Calculated properties

Calculations on Sn_Ga + H near the interface of amorphous Al2O3 on amorphous InGaZnO4 (2.5 Å into the amorphous InGaZnO4 from interface 1) with DFT-r2SCAN (remark: one site in one model; includes a wider rearrangement of the stack; not checked against measurements) yield a passivation reaction energy referenced to H2 molecules, with the Fermi level at mid-gap of amorphous InGaZnO4 (negative = exothermic) of -1.53 eV. Calculations on Si_In + H near the interface of amorphous Al2O3 on amorphous In3GaZn2O8 (2.3 Å into the amorphous In3GaZn2O8 from interface 1) with DFT-r2SCAN (remark: one site in one model; includes a wider rearrangement of the stack; not checked against measurements) yield a passivation reaction energy referenced to H2 molecules, with the Fermi level at mid-gap of amorphous In3GaZn2O8 (negative = exothermic) of -1.52 eV. Calculations on O vacancy with added H near the amorphous HfO2/amorphous InGaZn4O7 interface (0.9 Å into the amorphous InGaZn4O7 from interface 2) with DFT-HSE06 (remark: one site in one model; a nearby site is lower; a lower state of another sort isn't counted; a lower structure may be missing; the passivant doesn't stay bonded at the defect; includes a wider rearrangement of the stack; not checked against measurements) yield a passivation reaction energy referenced to H2 molecules, with the Fermi level at mid-gap of amorphous InGaZn4O7 (negative = exothermic) of -2.83 eV. Calculations on an As dangling bond (backed by two Ga) with added H near the interface of Al2O3 on As-terminated GaAs(001) (0.7 Å into the GaAs from interface 1, the upper As-terminated (001) face of GaAs against Al2O3) with DFT-HSE06 (remark: one site in one model; a lower structure may be missing; not checked against measurements) yield a passivation energy ΔE_pass w.r.t. molecular H2 at E_F − E_VBM = E_g/2 in GaAs (< 0 if exothermic) of -0.15 eV. With DFT-HSE06, we obtain for Al_Ga + H near the interface of amorphous SiO2 on amorphous InGaZnO4 (2.6 Å into the amorphous InGaZnO4 from interface 1) (remark: one site in one model; not checked against measurements) a passivation reaction energy referenced to H2 molecules, with the Fermi level at mid-gap of amorphous InGaZnO4 (negative = exothermic) of -2.09 eV. Calculations on O vacancy with added H near the amorphous HfO2/amorphous InGaZnO4 interface (1.9 Å into the amorphous HfO2 from interface 1) with HISS (remark: one site in one model; includes a wider rearrangement of the stack; a lower structure may be missing; the passivant doesn't stay bonded at the defect; not checked against measurements) yield a passivation reaction energy referenced to H2 molecules, with the Fermi level at mid-gap of amorphous InGaZnO4 (negative = exothermic) of -3.30 eV. Calculations on an N dangling bond (backed by two Si) with added H near the interface of Si4O5N2 on Si(001) (4.5 Å into the amorphous Si4O5N2 from interface 2) with DFT-HSE06 (remark: one site in one model; a lower structure may be missing; not checked against measurements) yield a defect passivation energy with chemical potentials set by H2 molecules (Fermi energy at Si midgap, negative if exothermic) of -1.85 eV. With DFT-HSE06, we obtain for Al_In + H near the interface of amorphous HfO2 on amorphous In3GaZn2O8 (1.5 Å into the amorphous In3GaZn2O8 from interface 1) (remark: one site in one model; the passivant doesn't stay bonded at the defect; its depth differs with its charge; not checked against measurements) a passivation reaction energy referenced to H2 molecules, with the Fermi level at mid-gap of amorphous In3GaZn2O8 (negative = exothermic) of -2.04 eV. Calculations on missing O atom with 2 H atoms added, near the boundary of amorphous Al2O3 on amorphous InGa3Zn2O8 (1.2 Å into the amorphous Al2O3 from interface 1) with DFT-HSE06 (remark: one site in one model; a nearby site is lower; a lower state of another sort isn't counted; includes a wider rearrangement of the stack; a lower structure may be missing; the passivant doesn't stay bonded at the defect; its depth differs with its charge; not checked against measurements) yield a passivation reaction energy referenced to H2 molecules, with the Fermi level at mid-gap of amorphous InGa3Zn2O8 (negative = exothermic) of -2.98 eV. Calculations on a Ga dangling bond (backed by three N) with added H near the interface of Al2O3 on Al0.25Ga0.75N(0001) (0.8 Å into the Al0.25Ga0.75N from interface 1, the Ga face, (0001), of Al0.25Ga0.75N against Al2O3) with DFT-HSE06 (remark: one site in one model; a lower structure may be missing; not checked against measurements) yield a passivation energy ΔE_pass w.r.t. molecular H2 at E_F − E_VBM = E_g/2 in Al0.25Ga0.75N (< 0 if exothermic) of 0.18 eV. With HISS, we obtain for a near-interface H-decorated C_Si defect in the polar-face SiO2/4H-SiC stack (3.2 Å into the 4H-SiC from interface 1, the Si face, (0001), of 4H-SiC against SiO2) (remark: one site in one model; the passivant doesn't stay bonded at the defect; not checked against measurements) a passivation reaction energy referenced to H2 molecules, with the Fermi level at midgap of 4H-SiC (negative = exothermic) of 0.08 eV. With HISS, we obtain for an O vacancy with added H near the interface of SiO2 on the polar faces of GaN (0.7 Å into the amorphous SiO2 from interface 1, the Ga face, (0001), of GaN against SiO2) (remark: one site in one model; not checked against measurements) a passivation energy ΔE_pass w.r.t. molecular H2 at E_F − E_VBM = E_g/2 in GaN (< 0 if exothermic) of -1.08 eV.